First-principles data

Crystal & Space group & Case & Functional & Surface energy per unit area [J m-2] \\
\hline
NaUO3 & Pnma & (010) surface & r2SCAN & 1.06 \\